crystal  symmetry  system  theory  ⟨dNN⟩ [Å]  average distance from the Ba site to its 6 nearest neighbors [Å]
BaNb2O6  C2/m  at the lattice parameters of SrNb2O6  DFT-HSE06  1.930  2.575